DFT results

VTiK₆O₇ (Pc, #7); PBE+U; atomic volume: 19.7 Å³ per atom
HgCd3S3Se (P3m1); PBE; electron band mass: 0.05 m_0